First-principles data

| Compound | Symmetry | System | Method | Remark | Result |
|---|---|---|---|---|---|
| monoclinic ZrO2 | P21/c | Ti on Zr's site | PBE0 | - | (+/0) CTL above the VBM 0.78 eV; (0/−) CTL above the VBM 4.09 eV; (−/2−) CTL above the VBM 5.51 eV |
| BaMnIrO6 | P312 | (0001) slab, outermost layer half a layer of Ba, subsurface 3 O, from the bulk band edges | HSE06 | - | ionization potential (IP) 3.96 eV |
| Gd2Ti2O7 (gadolinium titanate) | Cmc2_1 | (100) slab, outermost layer Gd2Ti2O7, subsurface Gd2Ti2O7, from the bulk band edges | HSE06 | - | E_vac − E_CBM 1.56 eV |
| BiRuSe | P2_1/c | As incorporated on the Se sublattice, in the growth that favours it most | r2SCAN with HSE06 band edges | - | energy of defect formation with the Fermi level at the gap centre 0.30 eV |
| Ir3Si | I4/mcm | isolated V solute atom | r²SCAN | it replaces Si | enthalpy of solution at saturation 0.44 eV; misfit volume ΔV 1.4 Å³ per solute atom |
| SbAsSe3 | Pnma | Sb vacancy | r2SCAN+rVV10 with HSE06 band edges | further charges may be stable | (+/3−) CTL above the VBM 0.34 eV; (+/3−) CTL below the CBM 0.60 eV |
| ScTiN2 | R-3m | - | r²SCAN | - | heat of formation -2.06 eV atom⁻¹ |
| In2AsP | P-4m2 | As on the In site, in the growth that favours it most | r2SCAN+rVV10 with HSE06 band edges | further charges may be stable | energy of defect formation with the Fermi level at the gap centre 1.30 eV |